DFT results

amorphous In-Ga-Zn oxide (In:Ga:Zn = 2:3:1), O atom (bonded to 1 In and 2 Ga; 3.77 Å from the defect) at interstitial H (charge -1; as a hydroxyl; nearest metals Zn at 2.4 Å, Ga at 2.6 Å, In at 2.7 Å, In at 2.8 Å and Ga at 3.0 Å) | r2SCAN (remark: not checked against measurements; a learned potential made the glass; it may ionize in a larger cell; metals trap two of the electrons, and in HSE06 such forms are almost never as stable as charge +1; without the cell's charged background, about 0.2 eV higher per unit of positive charge; with the core hole its sign may differ) | O 1s binding energy shift in the initial-state approximation, relative to the O mean in the pristine film: -0.43 eV | initial-state oxygen 1s core-electron binding energy minus that of the same atom without the defect: 0.15 eV
In-Ga-Zn oxide (amorphous, 1:2:1 metal atomic ratio), O atom (bonded to 2 Ga and 2 Zn; 3.07 Å from the defect) at an O vacancy holding two H (charge +2; as one H on metal and a hydroxyl; the missing O was bonded to 2 Ga and 1 Zn; nearest metals Ga at 1.6 Å, Zn at 2.7 Å, Ga at 2.8 Å, Ga at 2.8 Å and Ga at 3.1 Å) | r2SCAN (remark: not checked against measurements; a learned potential made the glass; without the cell's charged background, about 0.2 eV higher per unit of positive charge; with the core hole its sign may differ) | O 1s binding energy shift in the initial-state approximation, relative to the O mean in the pristine film: 0.19 eV | initial-state oxygen 1s core-electron binding energy minus that of the same atom without the defect: 0.03 eV
gallium zinc oxide (amorphous, 1 Ga per 2 Zn), O atom (of a hydroxyl; neighbours Zn at 1.94 Å (which has 4 O), Zn at 2.11 Å (4 O); H at 0.974 Å; 0.97 Å from the defect) at interstitial H (charge -1; as a hydroxyl; nearest metals Zn at 2.4 Å, Ga at 2.6 Å, Zn at 2.6 Å, Ga at 2.6 Å and Zn at 3.0 Å) | r2SCAN (remark: not checked against measurements; a learned potential made the glass; metals trap two of the electrons, and in HSE06 such forms are almost never as stable as charge +1; without the cell's charged background, about 0.2 eV higher per unit of positive charge; with the core hole its sign may differ) | O 1s binding energy shift in the initial-state approximation, relative to the O mean in the pristine film: -0.32 eV | initial-state oxygen 1s core-electron binding energy minus that of the same atom without the defect: -0.50 eV
gallium zinc oxide (amorphous, 1 Ga per 5 Zn), O atom (bonded to 1 Ga and 2 Zn; 2.21 Å from the defect) at an O vacancy holding two H (charge +2; as one H on metal and a hydroxyl; the missing O was bonded to 2 Ga and 1 Zn; nearest metals Ga at 1.7 Å, Zn at 2.0 Å, Ga at 2.9 Å, Zn at 3.0 Å and Ga at 3.3 Å) | r2SCAN (remark: not checked against measurements; a learned potential made the glass; without the cell's charged background, about 0.2 eV higher per unit of positive charge; with the core hole its sign may differ) | O 1s binding energy shift in the initial-state approximation, relative to the O mean in the pristine film: -0.08 eV | initial-state oxygen 1s core-electron binding energy minus that of the same atom without the defect: 0.28 eV
amorphous In-Ga oxide (In:Ga = 2:1), O atom (bonded to 3 In and 1 Ga; 3.51 Å from the defect) at interstitial H (charge -1; as H on metal; nearest metals Ga at 1.6 Å, In at 2.3 Å, In at 2.9 Å, In at 3.5 Å and In at 3.6 Å) | r2SCAN (remark: not checked against measurements; a learned potential made the glass; usually not the lowest form at this charge; includes a lasting rearrangement of the glass; without the cell's charged background, about 0.2 eV higher per unit of positive charge; with the core hole its sign may differ) | O 1s binding energy shift in the initial-state approximation, relative to the O mean in the pristine film: 0.66 eV | initial-state oxygen 1s core-electron binding energy minus that of the same atom without the defect: 0.18 eV
amorphous Ga-Zn oxide (Ga:Zn = 5:1), O atom (bonded to 2 Ga and 1 Zn; 3.53 Å from the defect) at interstitial H (charge +1; as a hydroxyl; nearest metals Ga at 2.5 Å, Ga at 2.5 Å, Ga at 2.8 Å, Zn at 3.1 Å and Zn at 3.3 Å) | r2SCAN (remark: not checked against measurements; a learned potential made the glass; without the cell's charged background, about 0.2 eV higher per unit of positive charge; with the core hole its sign may differ) | O 1s binding energy shift in the initial-state approximation, relative to the O mean in the pristine film: 0.00 eV | initial-state oxygen 1s core-electron binding energy minus that of the same atom without the defect: 0.43 eV
indium zinc oxide (amorphous, 1 In per 1 Zn), O atom (bonded to 2 In and 2 Zn; 3.35 Å from the defect) (the lower in shift of 2 such) at an O vacancy (charge 0; the missing O was bonded to 1 In and 2 Zn; nearest metals Zn at 1.7 Å, In at 1.8 Å, Zn at 2.3 Å, Zn at 3.4 Å and Zn at 3.5 Å) | r2SCAN (remark: not checked against measurements; a learned potential made the glass; the structure isn't a minimum in HSE06; with the core hole its sign may differ) | O 1s binding energy shift in the initial-state approximation, relative to the O mean in the pristine film: -0.10 eV | initial-state oxygen 1s core-electron binding energy minus that of the same atom without the defect: -0.15 eV
In-Ga-Zn oxide (amorphous, 10:1:1 metal atomic ratio), O atom (bonded to 4 In; 3.48 Å from the defect) at interstitial H (charge -1; as a hydroxyl; nearest metals In at 2.6 Å, In at 2.6 Å, In at 2.7 Å, In at 2.8 Å and In at 3.1 Å) | r2SCAN (remark: not checked against measurements; a learned potential made the glass; it may ionize in a larger cell; metals trap two of the electrons, and in HSE06 such forms are almost never as stable as charge +1; without the cell's charged background, about 0.2 eV higher per unit of positive charge; with the core hole its sign may differ) | O 1s binding energy shift in the initial-state approximation, relative to the O mean in the pristine film: 0.42 eV | initial-state oxygen 1s core-electron binding energy minus that of the same atom without the defect: -0.02 eV